DFT results

SCAN predicts that Si₁₂C₁₀SnGe in Amm2 (remark: doubtful: it includes the strain energy of another functional's geometry) has a mixing enthalpy with respect to Pmm2 Si₆C₅Ge and Pmm2 Si₆C₅Sn of 3.349 meV per atom.